Simulation summary

unsupported slab model of β-Ga2O3(-201) built from 6 cation layers of the C2/m crystal, planes indexed in a 12.2 × 3.0 × 5.8 Å lattice, (2×1) surface mesh, loading of 4 H2O/45 Å² on each face by LDA on r²SCAN+rVV10 geometries (remark: not checked against measurements) → energy relative to the bulk β (C2/m) phase and free H2O at 0 K -244.2 meV per cation